Calculated properties

ordered GaTe₀.₅Se₀.₅ [R3m] by PBE+D3(BJ) → volume per atom 27.2 Å^3/atom
Al₂CO [P6̄m2], P on the C site, on 1 of 8 sublattice sites by mBJ → net spin magnetic moment per cell 1 μ_B, maximum spin magnetic moment on a single atom 0.065 μ_B
ZnSiAsBi [R3m], Sn on the As site, on 1 of 7 sublattice sites by GGA-PBE → electronic density of states near the Fermi level (within about 0.4 eV) 0.162 states/eV per atom
chalcopyrite AlCuSe₂(110) surface, slab thickness = 10.0 Å by GGA-PBE → EA 4.11 eV
Co₃La₂(110) surface [Cmce], slab thickness = 4.3 Å by GGA-PBEsol → net spin moment 0.50 Bohr magnetons per atom
D019 GaTi₃ [P6₃/mmc], neutral Ga monovacancy, Ti-rich case, periodic cell with 24 atoms by r²SCAN → ΔEf 2.81 eV
Sc3TiN4 [Pm-3m] by GGA-PBE → volume per atom 11.0 Å^3/atom
cadmoselite (CdSe), (101̄0) slab, slab thickness = 11.2 Å by GGA-PBE (remark: doubtful: it includes the strain energy of another functional's geometry) → surface energy 0.23 J/m²
PtNi₁₉Mg₃B₆ [Imm2] by GGA-PBEsol (remark: doubtful) → electronic density of states near the Fermi level (within about 0.4 eV) 0.726 states/eV per atom
Te5Se [C2], (100) surface, 17.5 Å film by GGA-PBE → calculated direct band gap 0.587 eV
ordered In₀.₅Ga₀.₅As₀.₅Sb₀.₅ [Pmm2] by GGA-PBE → heat of formation -0.17 eV/atom
2H-PbI₂, freestanding sheet, 4L by LDA → EA 4.01 eV